DFT results

| Compound | Symmetry | Method | Result |
|---|---|---|---|
| titanium triselenide | P2₁/m, #11 | r²SCAN | density 5.22 g/cm³; energy above competing phases 23 meV/atom; cohesive energy 4.02 eV/atom |
| HfZr₄N | C2/c, #15 | r²SCAN | density 7.72 g/cm³; energy above competing phases 13 meV/atom; cohesive energy 6.35 eV/atom; states at Fermi level 0.62 per eV per atom |
| KSnAs | P3̄m1, #164 | r²SCAN+rVV10 | density 4.15 g/cm³; energy above competing phases 21 meV/atom; cohesive energy 2.97 eV/atom |
| Ir₂TiAl | I4/mmm, #139 | r²SCAN | density 13.33 g/cm³; cohesive energy 6.64 eV/atom; states at Fermi level 0.581 per eV per atom |
| CrB-type PrNi | - | r²SCAN | density 7.44 g/cm³; energy above competing phases -12 meV/atom; states at Fermi level 0.78 per eV per atom |
| LiGe₆(BF₄)N₆F₆ | P2₁, #4 | vdW-DF-cx | density 3.61 g/cm³; energy above competing phases 28 meV/atom |
| Rh2Au2Hg2Cd3 | Cmmm | PBEsol | density 13.84 g/cm³; states at Fermi level 0.37 per eV per atom |
| Y₂NiIr | Fm3̄m, #225 | r²SCAN | density 9.09 g/cm³; energy above competing phases 39 meV/atom; cohesive energy 5.64 eV/atom; states at Fermi level 0.53 per eV per atom |